Simulation summary

GeMgNi in Pnma, r2SCAN-optimized geometry with lattice parameters b < a < c; r2SCAN + SOC; ρλ along the a axis at constant λ: 21.5 ×10⁻¹⁶ Ω m²; ρ₀λ product along b (constant mean free path approximation): 9.96 ×10⁻¹⁶ Ω m²; ρ₀λ product along c (constant mean free path approximation): 15.2 ×10⁻¹⁶ Ω m²; resistivity × mean free path (constant MFP, based on direction-averaged conductivity): 14.1 ×10⁻¹⁶ Ω m²
tausonite (O3SrTi), phosphorus at the strontium position (P_Sr), at the chemical-potential limit giving the lowest formation energy, Δμ(P) = -0.18 eV, Δμ(Sr) = -3.49 eV (elemental references); r2SCAN with HSE06 band edges (remark: not checked against measurements); formation energy in the +3 charge state with the Fermi level at the valence band maximum: -5.86 eV; formation energy in the +1 charge state with the Fermi level at the valence band maximum: -0.90 eV; formation energy ΔE_f with the Fermi level at the center of the bandgap: -0.87 eV
WC in P-6m2, randomly placed H atoms on C sites, 2.9 per 100 lattice sites, or 6% of the C sites; DFT (PBEsol); typical H–H nearest-neighbor distance: 5.15 Å; typical interatomic distance from hydrogen to the closest carbon atom: 2.74 Å; typical interatomic distance from hydrogen to the closest tungsten atom: 2.10 Å; typical C–C nearest-neighbor distance: 2.83 Å; typical interatomic distance from carbon to the closest tungsten atom: 2.18 Å; typical W–W nearest-neighbor distance: 2.82 Å
the gas-phase dissociative ionization e⁻ + VOCl → VO + Cl⁺ + 2 e⁻; CCSD(T)//ωB97X-D3(BJ) (remark: not checked against measurements; some of this molecule's thresholds have a large triples correction); thermochemical onset at 0 K: 17.35 eV